Q: What does DFT (PBE) give for RuIr4Co3 (P2) (+2.25% shear strain between [001] and [010])?
A: The density of states within about 0.2 eV of the Fermi level is 1.374 states/eV per atom, the spin polarisation near the Fermi level is -1.18 % and the largest spin moment on one atom is 1.452 μB.